Relaxed structures from a DFT study of these cases:
- a 2-atom Ni cluster on α-cristobalite SiO2(101) with 2.4 OSiMe3 and 2.4 OH per nm²
- a single Ni adatom on α-cristobalite SiO2(101) with 2.4 OSiMe3 and 2.4 OH per nm²
- a 3-atom Ni cluster on α-cristobalite SiO2(101) with 2.4 OSiMe3 and 2.4 OH per nm²
- a 4-atom Ni cluster on α-cristobalite SiO2(101) with 2.4 OSiMe3 and 2.4 OH per nm²
- a 5-atom Ni cluster on α-cristobalite SiO2(101) with 2.4 OSiMe3 and 2.4 OH per nm²
- a 6-atom Ni cluster on α-cristobalite SiO2(101) with 2.4 OSiMe3 and 2.4 OH per nm²

They can include metastable forms and reference structures, such as a clean host or a free molecule. Learned potentials proposed many of the starting structures, and made any amorphous part.

A slab (C12H48Ni3O64Si36, net moment 2 μB), relaxed in r2SCAN+rVV10 with the first 40 atoms held:
163
Lattice="12.8567 0 0 -2.0524 12.6918 0 0 0 30.6" pbc="T T F"
H 7.08 2.814 2
H 3.353 5.987 2
H -0.375 9.16 2
H 8.755 12.333 2
H 1.73 0.184 2.474
H 10.859 3.357 2.474
H 7.132 6.53 2.474
H 3.405 9.703 2.474
O 5.86 1.102 3.332
O 2.133 4.275 3.332
O 11.262 7.448 3.332
O 7.535 10.621 3.332
Si 6.589 2.542 3.355
Si 2.862 5.715 3.355
Si -0.866 8.888 3.355
Si 8.264 12.061 3.355
Si 2.254 0.294 3.843
O 9.266 0.518 3.774
Si 11.383 3.467 3.843
O 5.539 3.691 3.774
Si 7.656 6.64 3.843
O 1.812 6.864 3.774
Si 3.929 9.813 3.843
O 10.942 10.037 3.774
O 0 2.816 3.898
O 9.129 5.989 3.898
O 5.402 9.162 3.898
O 1.675 12.335 3.898
Si 5.232 0.017 4.345
O 2.383 1.84 4.29
Si 1.505 3.19 4.345
O 11.512 5.013 4.29
Si 10.634 6.363 4.345
O 7.785 8.186 4.29
Si 6.907 9.536 4.345
O 4.058 11.358 4.29
O 7.806 2.577 4.414
O 4.078 5.75 4.414
O 0.351 8.923 4.414
O 9.48 12.096 4.414
Si 9.106 1.725 4.831
Si 5.375 4.889 4.846
Si 1.651 8.065 4.843
Si 10.773 11.236 4.848
O 10.412 2.673 4.865
O 6.68 5.843 4.866
O 2.951 9.024 4.865
O -0.772 12.184 4.868
O 5.31 0.622 5.846
O 1.521 3.81 5.845
O 10.691 7.001 5.826
O 6.912 10.145 5.855
O 8.901 1.132 6.309
O 5.17 4.252 6.313
O 1.472 7.455 6.321
O 10.518 10.655 6.332
O 9.518 5.112 7.186
O 2.032 11.482 7.243
Si 4.815 0.233 7.33
O 0.452 1.919 7.291
Si 1.092 3.403 7.35
Si 10.201 6.574 7.302
O 5.785 8.287 7.298
Si 6.464 9.745 7.362
O 11.078 0.587 7.724
O 7.348 3.706 7.742
O -0.181 10.078 7.695
Si 9.594 1.214 7.758
O 3.724 1.309 7.829
Si 5.856 4.33 7.774
O 3.612 6.942 7.825
Si 2.123 7.541 7.799
O 9.105 7.632 7.827
Si -1.677 10.684 7.803
O -0.014 4.422 7.948
O 5.402 10.81 7.965
Si 8.837 4.093 8.245
Si 1.298 10.431 8.216
Si 12.555 0.904 8.303
O 9.712 2.734 8.305
O 2.364 3.473 8.342
O 5.98 5.859 8.258
O 11.446 6.592 8.324
Si 5.121 7.235 8.347
O 2.152 9.081 8.303
O 6.025 0.231 8.399
O 7.728 9.782 8.37
O -1.544 12.198 8.373
O 8.662 0.359 8.742
Si 3.611 2.571 8.837
O 4.955 3.467 8.799
O 1.196 6.659 8.768
O 10.304 9.789 8.814
Si -0.137 5.755 8.861
Si 8.969 8.871 8.859
Si 5.296 12.127 8.89
O 8.869 4.716 9.742
O 1.168 11.101 9.732
O 12.529 1.497 9.812
H 0.872 12.02 9.8
H 8.369 5.52 9.914
O 5.237 7.71 9.867
H 12.199 2.39 9.952
O 3.367 1.993 10.316
O 8.748 8.291 10.336
H 7.628 2.338 10.415
O -0.32 5.384 10.418
H 4.581 8.341 10.355
H -0.127 8.497 10.461
O 5.252 11.843 10.495
H 11.063 8.115 10.92
H 6.498 9.845 10.858
H 10.071 0.93 10.954
H 6.046 1.824 10.995
H 6.643 6.191 11.237
Ni 2.27 10.309 11.181
C 7.101 1.895 11.263
H 2.219 6.795 11.279
C -0.759 8.1 11.26
H 3.889 4.882 11.351
Ni 4.441 10.021 11.383
H 0.989 3.602 11.515
Si 7.808 0.234 11.708
Si -0.169 6.405 11.735
C 9.666 0.341 11.777
H 5.273 3.908 11.827
Si 7.99 8.186 11.809
H 8.1 12.056 11.752
Si 3.203 2.551 11.879
Ni 2.948 8.34 11.893
C 6.646 9.474 11.879
C 4.222 4.103 12.043
C 7.339 6.46 12.035
H 0.822 1.957 12.132
H 7.197 2.591 12.101
H 8.133 5.712 12.099
H -0.662 8.784 12.108
C 1.406 2.876 12.215
C 1.629 6.601 12.221
H 5.693 9.018 12.276
H 6.947 10.299 12.523
H 9.962 0.83 12.711
H 2.075 5.749 12.732
H 3.3 0.246 12.769
H 10.649 5.505 12.777
H 4.874 1.023 12.893
H 1.68 7.49 12.912
C 3.803 1.192 12.993
H 6.773 6.414 12.97
H 9.684 9.565 12.974
H 4.16 4.515 13.054
C 11.692 5.608 13.086
C 9.224 8.588 13.144
H 1.279 3.269 13.228
H 10.021 7.849 13.222
H 4.134 11.752 13.185
H 12.071 4.607 13.301
C 5.075 12.298 13.326
H 5.768 11.624 13.831
H 6.939 0.447 14.001
H 3.601 1.429 14.041
H 11.72 6.187 14.012
H 8.708 8.627 14.108

A slab (C12H48Ni3O64Si36, net moment 2 μB), relaxed in r2SCAN+rVV10 with the first 40 atoms held:
163
Lattice="12.8567 0 0 -2.0524 12.6918 0 0 0 30.6" pbc="T T F"
H 7.08 2.814 2
H 3.353 5.987 2
H -0.375 9.16 2
H 8.755 12.333 2
H 1.73 0.184 2.474
H 10.859 3.357 2.474
H 7.132 6.53 2.474
H 3.405 9.703 2.474
O 5.86 1.102 3.332
O 2.133 4.275 3.332
O 11.262 7.448 3.332
O 7.535 10.621 3.332
Si 6.589 2.542 3.355
Si 2.862 5.715 3.355
Si -0.866 8.888 3.355
Si 8.264 12.061 3.355
Si 2.254 0.294 3.843
O 9.266 0.518 3.774
Si 11.383 3.467 3.843
O 5.539 3.691 3.774
Si 7.656 6.64 3.843
O 1.812 6.864 3.774
Si 3.929 9.813 3.843
O 10.942 10.037 3.774
O 0 2.816 3.898
O 9.129 5.989 3.898
O 5.402 9.162 3.898
O 1.675 12.335 3.898
Si 5.232 0.017 4.345
O 2.383 1.84 4.29
Si 1.505 3.19 4.345
O 11.512 5.013 4.29
Si 10.634 6.363 4.345
O 7.785 8.186 4.29
Si 6.907 9.536 4.345
O 4.058 11.358 4.29
O 7.806 2.577 4.414
O 4.078 5.75 4.414
O 0.351 8.923 4.414
O 9.48 12.096 4.414
Si 9.102 1.724 4.833
Si 5.377 4.891 4.849
Si 1.648 8.067 4.838
O 10.413 2.668 4.867
O 6.682 5.845 4.865
O 2.957 9.013 4.865
Si 10.781 11.235 4.853
O -0.779 12.2 4.867
O 5.277 0.656 5.827
O 10.677 7.003 5.827
O 6.936 10.151 5.849
O 1.507 3.794 5.852
O 8.871 1.131 6.309
O 5.188 4.3 6.339
O 1.419 7.453 6.308
O 10.62 10.634 6.345
O 9.621 5.055 7.204
O 5.811 8.254 7.243
O 2.104 11.452 7.205
Si 4.819 0.229 7.32
Si 10.226 6.552 7.308
Si 6.479 9.722 7.34
O 0.468 1.938 7.389
Si 1.12 3.425 7.374
O 11.074 0.594 7.651
O 3.608 6.879 7.672
Si 2.136 7.538 7.75
Si 9.569 1.177 7.755
O 7.376 3.783 7.752
Si 5.868 4.353 7.806
O -0.082 10.093 7.846
Si -1.6 10.618 7.836
O 3.741 1.302 7.861
O 9.078 7.541 7.864
O 5.387 10.752 7.936
O 0.025 4.453 7.969
O 6.1 0.269 8.302
Si 12.525 0.868 8.275
O 9.682 2.68 8.341
O 2.413 3.498 8.326
Si 8.879 4.079 8.265
O 11.489 6.637 8.307
Si 5.072 7.233 8.261
O 2.283 9.058 8.261
Si 1.442 10.452 8.305
O 5.934 5.872 8.368
O 7.737 9.735 8.354
O -1.595 12.153 8.408
O 8.709 0.257 8.742
O 4.996 3.447 8.81
O 1.236 6.691 8.784
O 10.333 9.683 8.766
Si 5.288 12.087 8.85
Si 3.637 2.571 8.854
Si -0.106 5.798 8.864
Si 8.967 8.818 8.86
O 1.596 11.156 9.734
O 8.94 4.706 9.758
O 5 7.842 9.764
O 12.465 1.264 9.867
H 8.456 5.519 9.932
H 4.569 8.693 9.887
H 12.273 2.147 10.197
O 3.356 2.1 10.353
O -0.327 5.433 10.417
O 8.738 8.287 10.354
H 0.83 11.125 10.397
O 5.118 11.721 10.403
H 7.451 2.157 10.582
H -0.103 8.576 10.696
Ni -1.41 12.231 10.725
H 11.023 8.094 11.017
H 5.841 1.683 11.12
H 6.394 9.863 11.123
H 9.829 0.626 11.224
H 6.7 6.069 11.2
C 6.897 1.687 11.399
H 0.904 3.619 11.412
C -0.814 8.091 11.419
Ni -0.836 10.174 11.382
H 2.19 6.814 11.533
H 3.951 4.792 11.737
Si 5.462 12.657 11.744
Si -0.216 6.359 11.795
Si 7.996 8.096 11.832
Si 3.066 2.493 11.927
C 9.357 0.054 12.025
H 8.202 5.59 12.028
C 7.405 6.335 11.994
C 6.547 9.243 12.005
H 0.685 1.982 12.104
H 7.794 11.772 12.066
H 3.777 0.153 12.249
C 1.267 2.907 12.157
H 5.624 8.688 12.182
H 7.02 2.324 12.28
H 5.212 3.687 12.267
Ni 0.071 12.006 12.324
C 4.156 3.933 12.382
C 1.546 6.508 12.361
H -0.796 8.645 12.401
H 10.515 5.488 12.684
H 1.939 5.58 12.773
C 3.426 0.959 12.944
H 6.852 6.254 12.935
H 6.71 9.908 12.854
H 3.54 11.613 12.878
H 9.569 0.57 12.966
C 11.547 5.523 13.041
H 9.677 9.48 13.012
H 1.105 3.341 13.147
H 1.618 7.278 13.135
H 11.872 4.494 13.201
C 9.209 8.504 13.182
C 4.547 11.906 13.182
H 10.004 7.767 13.294
H 3.99 4.248 13.415
H 2.484 0.658 13.488
H 5.042 11.018 13.574
H 4.192 1.054 13.715
H 11.558 6.036 14.006
H 4.458 12.627 13.999
H 8.667 8.552 14.131

A slab (C12H48Ni3O64Si36, net moment 2 μB), relaxed in r2SCAN+rVV10 with the first 40 atoms held:
163
Lattice="12.8567 0 0 -2.0524 12.6918 0 0 0 30.6" pbc="T T F"
H 7.08 2.814 2
H 3.353 5.987 2
H -0.375 9.16 2
H 8.755 12.333 2
H 1.73 0.184 2.474
H 10.859 3.357 2.474
H 7.132 6.53 2.474
H 3.405 9.703 2.474
O 5.86 1.102 3.332
O 2.133 4.275 3.332
O 11.262 7.448 3.332
O 7.535 10.621 3.332
Si 6.589 2.542 3.355
Si 2.862 5.715 3.355
Si -0.866 8.888 3.355
Si 8.264 12.061 3.355
Si 2.254 0.294 3.843
O 9.266 0.518 3.774
Si 11.383 3.467 3.843
O 5.539 3.691 3.774
Si 7.656 6.64 3.843
O 1.812 6.864 3.774
Si 3.929 9.813 3.843
O 10.942 10.037 3.774
O 0 2.816 3.898
O 9.129 5.989 3.898
O 5.402 9.162 3.898
O 1.675 12.335 3.898
Si 5.232 0.017 4.345
O 2.383 1.84 4.29
Si 1.505 3.19 4.345
O 11.512 5.013 4.29
Si 10.634 6.363 4.345
O 7.785 8.186 4.29
Si 6.907 9.536 4.345
O 4.058 11.358 4.29
O 7.806 2.577 4.414
O 4.078 5.75 4.414
O 0.351 8.923 4.414
O 9.48 12.096 4.414
Si 9.107 1.717 4.84
Si 5.371 4.893 4.843
Si 1.65 8.071 4.834
O 10.404 2.681 4.868
O 6.683 5.837 4.869
O 2.959 9.017 4.865
Si 10.778 11.235 4.855
O -0.773 12.187 4.865
O 5.281 0.637 5.838
O 10.688 7.002 5.83
O 6.963 10.147 5.845
O 1.506 3.797 5.852
O 8.931 1.089 6.313
O 5.115 4.31 6.326
O 1.429 7.493 6.317
O 10.575 10.635 6.341
O 9.496 5.158 7.214
O 2.023 11.454 7.208
Si 4.777 0.215 7.313
O 0.397 1.935 7.313
Si 10.21 6.614 7.318
O 5.847 8.255 7.259
Si 6.487 9.739 7.332
Si 1.062 3.403 7.363
O 7.286 3.758 7.678
O 3.611 6.949 7.7
Si 9.573 1.165 7.794
O 3.688 1.28 7.84
Si 5.783 4.345 7.79
Si 2.124 7.569 7.767
O -0.148 10.065 7.813
Si -1.635 10.704 7.826
O 5.367 10.781 7.849
O 11.064 0.58 7.862
O -0.007 4.471 7.943
O 9.118 7.671 7.851
Si 8.779 4.08 8.161
O 6.014 0.225 8.35
O 9.632 2.723 8.261
O 2.346 3.462 8.345
O 11.449 6.614 8.346
Si 5.088 7.253 8.278
O 2.224 9.084 8.335
Si 1.351 10.447 8.289
O -1.504 12.226 8.343
Si 12.564 0.924 8.389
O 5.898 5.854 8.374
O 7.707 9.797 8.388
O 8.617 0.312 8.762
Si 3.573 2.54 8.846
O 4.93 3.43 8.798
O 1.225 6.69 8.757
O 10.295 9.842 8.832
Si 5.25 12.066 8.828
Si -0.112 5.79 8.869
Si 8.973 8.917 8.882
O 8.802 4.59 9.727
O 5.054 7.853 9.784
O 1.404 11.086 9.781
O -0.191 1.544 9.859
H 4.714 8.744 9.92
H 0.986 11.943 9.922
H 8.352 5.377 10.053
O 3.346 1.989 10.338
H 11.915 1.881 10.426
O -0.256 5.49 10.442
O 8.74 8.344 10.359
O 5.099 11.568 10.351
H 0.028 8.591 10.497
H 7.53 1.962 10.784
Ni 9.94 3.373 10.829
H 11.225 8.214 10.949
H 5.812 1.541 10.965
H 4.025 4.868 11.296
H 2.401 6.925 11.3
C -0.601 8.196 11.3
H 9.73 0.096 11.359
C 6.793 1.486 11.44
H 6.423 9.812 11.427
H 0.982 3.685 11.461
H 7.034 5.942 11.465
Si 0.005 6.496 11.745
H 5.34 3.806 11.791
Si 5.265 12.428 11.774
Si 3.188 2.599 11.88
Si 8.164 8.105 11.894
C 4.308 4.088 12.006
Ni 10.318 1.583 12.083
H 8.696 5.632 12.068
C 7.823 6.291 12.142
H 5.718 8.351 12.111
H -0.513 8.889 12.14
H 0.803 2.105 12.219
C 1.409 3.015 12.21
C 1.809 6.629 12.17
C 6.572 9.027 12.168
C 7.067 12.51 12.281
H 6.778 2.072 12.362
Ni 11.362 3.595 12.426
H 2.219 5.699 12.561
H 3.183 11.471 12.651
H 7.503 11.595 12.681
H 3.151 0.334 12.849
H 10.909 5.374 12.852
H 1.941 7.4 12.935
H 9.748 9.726 12.899
H 4.28 4.527 13.007
C 4.209 11.539 13.017
H 9.189 0.611 13.085
H 4.729 1.077 13.125
C 3.66 1.271 13.09
C 9.424 8.707 13.125
H 1.34 3.481 13.199
C -0.918 5.686 13.161
H 7.422 6.151 13.151
H 10.311 8.076 13.161
H 6.576 9.488 13.157
H 4.571 10.523 13.177
H -0.366 4.803 13.546
H 11.804 6.328 14.035
H 4.193 12.05 13.982
H 3.339 1.565 14.093
H 8.976 8.711 14.122

A slab (C12H48Ni3O64Si36, net moment 2 μB), relaxed in r2SCAN+rVV10 with the first 40 atoms held:
163
Lattice="12.8567 0 0 -2.0524 12.6918 0 0 0 30.6" pbc="T T F"
H 7.08 2.814 2
H 3.353 5.987 2
H -0.375 9.16 2
H 8.755 12.333 2
H 1.73 0.184 2.474
H 10.859 3.357 2.474
H 7.132 6.53 2.474
H 3.405 9.703 2.474
O 5.86 1.102 3.332
O 2.133 4.275 3.332
O 11.262 7.448 3.332
O 7.535 10.621 3.332
Si 6.589 2.542 3.355
Si 2.862 5.715 3.355
Si -0.866 8.888 3.355
Si 8.264 12.061 3.355
Si 2.254 0.294 3.843
O 9.266 0.518 3.774
Si 11.383 3.467 3.843
O 5.539 3.691 3.774
Si 7.656 6.64 3.843
O 1.812 6.864 3.774
Si 3.929 9.813 3.843
O 10.942 10.037 3.774
O 0 2.816 3.898
O 9.129 5.989 3.898
O 5.402 9.162 3.898
O 1.675 12.335 3.898
Si 5.232 0.017 4.345
O 2.383 1.84 4.29
Si 1.505 3.19 4.345
O 11.512 5.013 4.29
Si 10.634 6.363 4.345
O 7.785 8.186 4.29
Si 6.907 9.536 4.345
O 4.058 11.358 4.29
O 7.806 2.577 4.414
O 4.078 5.75 4.414
O 0.351 8.923 4.414
O 9.48 12.096 4.414
Si 9.104 1.72 4.835
Si 5.38 4.894 4.849
Si 1.647 8.065 4.843
O 10.408 2.675 4.867
O 6.683 5.849 4.865
O 2.953 9.018 4.867
Si 10.778 11.233 4.854
O -0.776 12.192 4.866
O 5.257 0.616 5.845
O 1.514 3.804 5.848
O 10.663 7.047 5.804
O 6.932 10.185 5.827
O 8.884 1.119 6.31
O 5.227 4.311 6.349
O 1.436 7.454 6.319
O 10.596 10.623 6.339
O 9.602 5.154 7.23
Si 10.238 6.645 7.3
O 5.813 8.327 7.265
Si 6.485 9.794 7.327
Si 4.823 0.277 7.365
O 0.495 1.948 7.385
Si 1.103 3.441 7.372
O 2.079 11.51 7.398
O 11.104 0.58 7.645
Si 9.617 1.184 7.744
O 3.632 6.921 7.702
O 7.394 3.835 7.837
Si 5.883 4.413 7.825
Si 2.137 7.524 7.772
O -0.113 10.074 7.811
Si -1.608 10.687 7.821
O 3.764 1.382 7.867
O -0.005 4.476 7.938
O 9.12 7.65 7.875
O 5.393 10.838 7.899
Si 8.927 4.101 8.243
O 11.535 6.719 8.248
O 6.119 0.348 8.324
Si 12.545 0.894 8.309
O 9.726 2.715 8.261
O 2.392 3.549 8.342
Si 5.094 7.295 8.282
O 2.241 9.047 8.303
O 7.761 9.847 8.307
O -1.517 12.212 8.343
O 5.967 5.938 8.356
Si 1.376 10.418 8.354
O 8.731 0.322 8.766
O 4.985 3.537 8.829
Si -0.124 5.811 8.848
O 1.264 6.637 8.794
O 10.336 9.809 8.828
Si 5.312 12.15 8.845
Si 3.634 2.646 8.861
Si 8.975 8.935 8.86
O 12.24 1.471 9.79
O 9.089 4.677 9.783
O 5.043 7.887 9.791
H 4.672 8.765 9.928
O 1.372 11.018 9.861
H 8.818 5.59 9.965
O 8.639 8.426 10.331
H -0.551 8.55 10.296
H 0.089 1.764 10.373
O 3.38 2.158 10.37
O -0.467 5.46 10.388
O 5.129 11.739 10.388
H 1.026 10.437 10.546
H 7.644 2.161 10.55
H 5.966 1.823 10.979
H 3.226 5.218 11.032
H 1.011 8.104 11.042
C -0.069 8.184 11.207
C 6.996 1.754 11.332
Ni 10.584 4.585 11.266
H 9.875 0.531 11.383
H 0.675 3.378 11.368
H 7.082 5.931 11.407
H 6.479 9.855 11.441
H 4.8 4.596 11.531
Si 5.434 12.689 11.734
Si 3.074 2.869 11.839
C 3.737 4.609 11.785
Si -0.829 6.526 11.754
Si 8.198 8.11 11.887
H -0.255 8.913 12.002
H 0.899 1.751 12.099
C 1.234 2.794 12.106
C 7.254 12.66 12.128
H 7.105 2.4 12.208
H 9.561 3.225 12.238
C 7.682 6.317 12.237
H 5.772 8.444 12.219
C 6.644 9.102 12.211
H 7.66 11.649 12.165
Ni 9.954 6.602 12.375
H 8.441 5.523 12.453
H 1.373 5.755 12.698
H 3.633 5.111 12.751
H 10.002 9.541 12.822
H 3.347 11.943 12.791
H 9.485 0.437 13.1
H 3.56 0.835 13.146
H 0.943 3.193 13.081
C 10.224 3.455 13.112
H 7.032 6.355 13.118
C 4.396 11.957 13.09
C 3.877 1.879 13.19
H 4.965 1.903 13.152
C 0.436 6.065 13.164
C 9.489 8.638 13.16
H 6.693 9.608 13.178
H 10.734 2.505 13.307
Ni 11.55 4.846 13.273
H 4.7 10.929 13.295
H 10.329 7.933 13.451
H 0.608 6.984 13.731
H 9.5 3.648 13.916
H 0.256 5.27 13.952
H 4.475 12.526 14.018
H 8.97 8.856 14.098
H 3.567 2.275 14.161

A slab (C12H48Ni3O64Si36, net moment 2 μB), relaxed in PBEsol with the first 40 atoms held:
163
Lattice="12.8567 0 0 -2.0524 12.6918 0 0 0 30.6" pbc="T T F"
H 7.08 2.814 2
H 3.353 5.987 2
H -0.375 9.16 2
H 8.755 12.333 2
H 1.73 0.184 2.474
H 10.859 3.357 2.474
H 7.132 6.53 2.474
H 3.405 9.703 2.474
O 5.86 1.102 3.332
O 2.133 4.275 3.332
O 11.262 7.448 3.332
O 7.535 10.621 3.332
Si 6.589 2.542 3.355
Si 2.862 5.715 3.355
Si -0.866 8.888 3.355
Si 8.264 12.061 3.355
Si 2.254 0.294 3.843
O 9.266 0.518 3.774
Si 11.383 3.467 3.843
O 5.539 3.691 3.774
Si 7.656 6.64 3.843
O 1.812 6.864 3.774
Si 3.929 9.813 3.843
O 10.942 10.037 3.774
O 0 2.816 3.898
O 9.129 5.989 3.898
O 5.402 9.162 3.898
O 1.675 12.335 3.898
Si 5.232 0.017 4.345
O 2.383 1.84 4.29
Si 1.505 3.19 4.345
O 11.512 5.013 4.29
Si 10.634 6.363 4.345
O 7.785 8.186 4.29
Si 6.907 9.536 4.345
O 4.058 11.358 4.29
O 7.806 2.577 4.414
O 4.078 5.75 4.414
O 0.351 8.923 4.414
O 9.48 12.096 4.414
Si 9.107 1.723 4.843
O 10.418 2.673 4.883
Si 5.377 4.887 4.858
O 6.685 5.844 4.882
Si 1.654 8.064 4.853
O 2.957 9.026 4.883
Si 10.778 11.236 4.862
O -0.766 12.188 4.883
O 10.685 6.991 5.844
O 5.319 0.624 5.854
O 1.525 3.808 5.856
O 6.917 10.14 5.867
O 8.88 1.128 6.326
O 5.165 4.247 6.332
O 1.469 7.454 6.34
O 10.55 10.659 6.362
O 9.515 5.112 7.234
O 0.472 1.914 7.322
Si 10.21 6.574 7.338
O 5.793 8.292 7.342
O 2.066 11.487 7.286
Si 4.847 0.247 7.356
Si 1.108 3.405 7.373
Si 6.481 9.752 7.389
O 11.088 0.57 7.685
Si 9.605 1.211 7.768
O 7.352 3.676 7.755
Si 5.865 4.326 7.797
O 3.629 6.916 7.831
Si 2.14 7.535 7.816
O -0.148 10.099 7.777
Si -1.655 10.699 7.848
O 3.748 1.32 7.861
O 9.116 7.633 7.884
O -0.004 4.422 7.979
O 5.418 10.825 7.994
Si 12.541 0.91 8.328
O 9.747 2.732 8.321
Si 8.836 4.076 8.286
O 6.016 5.859 8.28
O 2.201 9.076 8.334
Si 1.348 10.436 8.277
O 6.063 0.261 8.428
O 2.382 3.488 8.37
O 11.464 6.599 8.362
Si 5.131 7.226 8.384
O 7.751 9.801 8.398
O -1.541 12.211 8.438
O 8.703 0.367 8.798
O 1.218 6.666 8.814
Si 3.623 2.578 8.884
O 4.969 3.483 8.857
Si -0.119 5.755 8.906
Si 8.985 8.883 8.914
O 10.332 9.793 8.863
Si 5.325 12.139 8.938
O 12.436 1.514 9.837
O 8.849 4.649 9.808
O 1.292 11.079 9.819
H 12.103 2.424 9.927
O 5.231 7.661 9.923
H 1.058 12.025 9.91
H 8.281 5.412 10.013
O 3.362 1.985 10.359
H 4.592 8.301 10.44
O 8.763 8.344 10.413
O -0.295 5.367 10.469
O 5.253 11.832 10.54
H 7.738 2.359 10.68
H -0.042 8.511 10.653
H 11.114 8.106 11.041
H 6.378 9.754 10.969
H 10.132 0.727 11.085
H 6.108 1.845 11.183
Ni 2.363 10.163 11.202
H 6.637 6.207 11.253
H 2.263 6.745 11.323
C -0.709 8.07 11.415
C 7.169 1.86 11.479
Ni 4.516 9.87 11.642
H 0.986 3.535 11.67
Si 7.814 0.149 11.818
Si -0.12 6.357 11.82
C 9.673 0.221 11.947
H 3.993 4.604 11.903
Si 7.994 8.178 11.885
H 0.673 1.825 12.049
Si 3.111 2.281 11.988
Ni 2.985 8.236 12.016
C 6.614 9.431 12.01
H 8.094 11.924 12.04
H 8.155 5.679 12.087
C 7.357 6.437 12.056
C 1.32 2.683 12.285
C 1.692 6.529 12.288
H -0.633 8.714 12.307
H 7.266 2.479 12.387
H 5.256 3.476 12.436
C 4.185 3.71 12.52
H 5.708 8.923 12.512
H 4.575 0.355 12.608
H 6.948 10.289 12.611
H 0.814 12.566 12.55
C 3.552 0.687 12.845
H 2.141 5.652 12.777
H 9.93 0.797 12.854
H 10.701 5.451 12.897
H 6.797 6.361 13.003
H 1.743 7.409 13.017
H 9.694 9.54 13.083
H 4.292 11.278 13.119
C 11.766 5.523 13.173
C 9.223 8.557 13.236
H 1.175 2.948 13.346
H -0.718 4.501 13.347
H 10.021 7.803 13.306
C 5.013 12.106 13.367
H 3.978 3.979 13.569
H 6.501 0.17 13.938
H 3.479 0.784 13.941
H 5.78 11.685 14.036
H 11.839 6.082 14.119
H 8.698 8.585 14.206

A slab (C12H48Ni3O64Si36, net moment 2 μB), relaxed in rev-vdW-DF2 with the first 40 atoms held:
163
Lattice="12.8567 0 0 -2.0524 12.6918 0 0 0 30.6" pbc="T T F"
H 7.08 2.814 2
H 3.353 5.987 2
H -0.375 9.16 2
H 8.755 12.333 2
H 1.73 0.184 2.474
H 10.859 3.357 2.474
H 7.132 6.53 2.474
H 3.405 9.703 2.474
O 5.86 1.102 3.332
O 2.133 4.275 3.332
O 11.262 7.448 3.332
O 7.535 10.621 3.332
Si 6.589 2.542 3.355
Si 2.862 5.715 3.355
Si -0.866 8.888 3.355
Si 8.264 12.061 3.355
Si 2.254 0.294 3.843
O 9.266 0.518 3.774
Si 11.383 3.467 3.843
O 5.539 3.691 3.774
Si 7.656 6.64 3.843
O 1.812 6.864 3.774
Si 3.929 9.813 3.843
O 10.942 10.037 3.774
O 0 2.816 3.898
O 9.129 5.989 3.898
O 5.402 9.162 3.898
O 1.675 12.335 3.898
Si 5.232 0.017 4.345
O 2.383 1.84 4.29
Si 1.505 3.19 4.345
O 11.512 5.013 4.29
Si 10.634 6.363 4.345
O 7.785 8.186 4.29
Si 6.907 9.536 4.345
O 4.058 11.358 4.29
O 7.806 2.577 4.414
O 4.078 5.75 4.414
O 0.351 8.923 4.414
O 9.48 12.096 4.414
Si 9.106 1.721 4.849
O 10.42 2.673 4.892
Si 5.376 4.884 4.865
O 6.687 5.844 4.892
Si 1.651 8.061 4.861
O 2.96 9.023 4.893
Si 10.775 11.232 4.868
O -0.765 12.186 4.894
O 10.69 7.009 5.838
O 5.317 0.636 5.852
O 1.531 3.821 5.853
O 6.903 10.148 5.871
O 8.879 1.114 6.329
O 5.162 4.232 6.338
O 1.448 7.442 6.345
O 10.523 10.641 6.361
O 9.48 5.128 7.206
Si 4.802 0.257 7.342
O 0.435 1.925 7.296
Si 10.176 6.595 7.321
O 5.749 8.299 7.338
O 2.024 11.491 7.252
Si 1.074 3.42 7.361
Si 6.437 9.765 7.39
O 11.074 0.545 7.731
Si 9.593 1.205 7.78
O 3.692 1.34 7.819
O 7.341 3.659 7.792
Si 5.852 4.316 7.811
O 3.597 6.886 7.845
Si 2.113 7.527 7.828
O 9.071 7.665 7.835
O -0.175 10.051 7.763
Si -1.673 10.682 7.847
O -0.052 4.448 7.931
O 5.361 10.837 7.99
Si 12.548 0.904 8.326
O 9.753 2.737 8.314
Si 8.838 4.084 8.28
O 6.011 5.859 8.276
O 2.196 9.081 8.326
Si 1.32 10.433 8.256
O 6 0.276 8.44
O 2.329 3.503 8.392
O 11.412 6.621 8.373
Si 5.106 7.216 8.38
O 7.695 9.816 8.423
O -1.517 12.207 8.41
O 8.655 0.381 8.799
O 1.172 6.676 8.831
Si 3.579 2.577 8.874
O 4.931 3.483 8.861
Si -0.168 5.759 8.895
Si 8.941 8.888 8.904
O 10.288 9.808 8.876
Si 5.271 12.154 8.941
O 12.496 1.51 9.84
O 8.884 4.693 9.796
O 1.24 11.11 9.784
O 5.199 7.655 9.925
H 0.964 12.045 9.87
H 12.138 2.406 9.963
H 8.387 5.51 9.97
O 3.325 1.95 10.343
O -0.356 5.329 10.448
H 4.549 8.278 10.419
O 8.719 8.28 10.382
O 5.206 11.864 10.549
H 7.635 2.423 10.582
H -0.108 8.438 10.594
H 6.357 9.776 10.944
H 11.037 8.088 10.954
H 10.043 1.058 11.053
H 6.03 1.852 11.079
Ni 2.236 10.166 11.236
H 6.612 6.184 11.341
C 7.081 1.924 11.389
C -0.8 8.039 11.354
H 3.818 4.802 11.502
H 2.154 6.641 11.51
H 0.899 3.496 11.593
Ni 4.407 9.874 11.66
H 8.124 12.089 11.655
Si 7.796 0.242 11.773
C 9.667 0.36 11.813
Si -0.273 6.313 11.817
Si 3.131 2.444 11.943
Si 7.977 8.19 11.882
H 5.207 3.828 12.011
C 6.619 9.476 11.976
C 7.327 6.457 12.131
Ni 2.875 8.266 12.143
H 0.739 1.819 12.163
C 4.138 4.004 12.191
H 8.127 5.703 12.189
H -0.731 8.708 12.226
H 7.138 2.578 12.274
C 1.32 2.745 12.277
C 1.506 6.455 12.416
H 5.731 9.012 12.521
H 6.978 10.347 12.539
H 10.465 5.393 12.717
H 3.15 0.105 12.775
H 9.977 0.742 12.8
H 4.78 0.799 12.847
H 1.901 5.581 12.948
C 3.718 1.023 13
H 9.686 9.6 13.022
C 11.499 5.476 13.086
H 6.775 6.422 13.085
H 1.547 7.334 13.126
H 4.025 4.388 13.217
C 9.217 8.623 13.215
H 4.238 11.566 13.244
H 1.189 3.108 13.31
H 11.862 4.457 13.288
H 10.014 7.878 13.324
C 5.094 12.256 13.398
H 6.801 0.386 14.047
H 11.488 6.027 14.039
H 5.868 11.703 13.95
H 3.572 1.246 14.069
H 8.684 8.691 14.178
